Simulation summary

At the PET-OMAD-S (machine-learned potential) level, a neutral Si-on-Ge antisite in TaWGeSi3 in P4mm (24-atom cell, from the pure elements) shows a formation energy of -0.6 eV.
At the DFT (r2SCAN) level, a neutral Sc vacancy in tetragonal ScHf₄In₅ in P4/mmm, no. 123 (40-atom cell) shows a mean outward shift of the defect site's first shell of neighbours of -0.024 Å and a largest shift of a host atom of 0.052 Å.